SrSi6 in Cmcm by r2SCAN meta-GGA => energy below which phonons contribute half of the electrical resistivity at 77 K 12 meV
SrPtSi3 in I4mm by r2SCAN meta-GGA => energy below which phonons contribute half of the electrical resistivity at 77 K 15 meV
YMgRh in Pnma by r2SCAN meta-GGA => energy below which phonons contribute half of the electrical resistivity at 77 K 12 meV
Ca₂PdGe₃ in No. 191 by r2SCAN meta-GGA => energy below which phonons contribute half of the electrical resistivity at 77 K 10 meV
Zr₃Cu₄Si₂ in No. 189 by r2SCAN meta-GGA => energy below which phonons contribute half of the electrical resistivity at 77 K 17 meV
La₂Au₆Si₃ in No. 189 by PBEsol+SOC => energy below which phonons contribute half of the electrical resistivity at 77 K 7.5 meV
PrRhIn in No. 189 by r2SCAN meta-GGA => energy below which phonons contribute half of the electrical resistivity at 77 K 9.4 meV
shandite Rh₃Tl₂S₂ by PBEsol+SOC => energy below which phonons contribute half of the electrical resistivity at 77 K 9.7 meV
SmCuIn in No. 189 by r2SCAN meta-GGA => energy below which phonons contribute half of the electrical resistivity at 77 K 9.7 meV
LaCu4P3 in P4/nmm by r2SCAN meta-GGA => energy below which phonons contribute half of the electrical resistivity at 77 K 13 meV
MgPdPt₄Sb in No. 123 by r2SCAN meta-GGA => energy below which phonons contribute half of the electrical resistivity at 77 K 10 meV
Sc₂SbSe in No. 59 by PBEsol+SOC => energy below which phonons contribute half of the electrical resistivity at 77 K 17 meV